DFT results

monoclinic ZrO2 in P21/c, C on O's site next to Si on Zr's site, charge +1, spin 1/2, on the O site with 4 Zr at a mean 2.21 Å, about C1 symmetry, nucleus: Zr with 7 O at 2.02 to 2.41 Å, 3.39 Å from the atom with the most spin | r²SCAN on HSE06 geometries (remark: this charge is never the stable one; the isotropic part is numerically unsure by about 3 MHz; the isotropic part lacks core polarization; in a test radical the isotropic part was over 25% off the all-electron value) | isotropic ⁹¹Zr hyperfine coupling a -6.28 MHz